- AgCr₂BiCl₈ (silver chromium bismuth chloride) (space group I422): r²SCAN (remark: not the ground state) energy of formation -1.1 eV per atom